| formula | system | method | remark | result |
|---|---|---|---|---|
| pair of neutral Rh and Xe atoms in vacuum | lowest-energy electronic solution found, vs. two non-interacting atoms | scalar-relativistic CCSD(T) | not checked against measurements | two-body interaction energy at 2.6 Å separation -0.269 eV |
| a-InGaZnO$_{4}$ | O atom (bonded to 3 Ga; 3.10 Å from the defect) at interstitial H (charge -1; as H on metal; nearest metals Ga at 1.8 Å, In at 2.0 Å, Ga at 2.9 Å, In at 2.9 Å and In at 3.0 Å) | LAK on r2SCAN geometries | such values missed their lab check; a learned potential made the glass; usually not the lowest form at this charge | ¹⁷O NMR quadrupolar coupling parameter C_Q 3.50 MHz |
| bare m-HfO$_{2}$($\bar{1}$11) surface | ordered monolayer of the carboxylic acid C7H6O2 (R-COOH → RCOO* + H*, R = phenyl, H* on a surface anion), areal density 4.58 nm⁻², 2-molecule supercell | rev-vdW-DF2 | this kind of calculation missed its lab check; such changes were mostly too negative | Φ$_{coated}$ − Φ$_{uncoated}$ (step in E$_{vac}$ at zero band bending) -2.05 eV |
| Cl on the Co site at the coincidence interface between B20 CoSi(001) and N-terminated TiN(111) | one impurity atom per 1.15 nm², near-coincidence match of 6:15 surface cells, in-plane rotation 0°, misfit accommodated by straining TiN 1.5% and -2.4% | DFT-r2SCAN | not checked against measurements; an idealized interface, with no sites tried inside the TiN; may not be fully relaxed; the host has moments that may be an artifact; the interface was relaxed in a higher electronic state | free surface segregation energy, bulk CoSi substitutional site → CoSi fracture surface (negative when surface-bound) -7.89 eV |